Calculated properties

DFT (PBE) predicts that B20 RhGe (P213) (remark: doubtful) has a density of states within about 0.2 eV of the Fermi level of 0.212 states/eV per atom.
DFT (PBE) gives Ti2PtAu (P4/mmm, #123) a density of states within about 0.2 eV of the Fermi level of 1.217 states/eV per atom.
DFT (PBE) predicts that Zr4AuP(101) (P4/mcc, #124) (8.3 Å thick) has a density of states within about 0.2 eV of the Fermi level of 1.039 states/eV per atom.
DFT (PBEsol) predicts that SnSi2CGe2 (Imm2) (remark: doubtful) has a density of states within about 0.2 eV of the Fermi level of 0.024 states/eV per atom.
DFT (PBEsol) gives PdNiSn2(100) (Pmn21, #31) (3.9 Å thick) a density of states within about 0.2 eV of the Fermi level of 0.786 states/eV per atom.
DFT (r2SCAN) gives a (010) film of CoTe2 (about 9 Å thick, with Se for the outermost Te) a density of states within about 0.2 eV of the Fermi level of 0.772 states/eV per atom.
DFT (PBE) gives NiZrP2(100) (P4/nmm, #129) (5.4 Å thick) a density of states within about 0.2 eV of the Fermi level of 0.671 states/eV per atom.
r2SCAN+rVV10 predicts that a sheet of PtTe (R-3m) (3 layers) has a density of states within about 0.2 eV of the Fermi level of 0.462 states/eV per atom.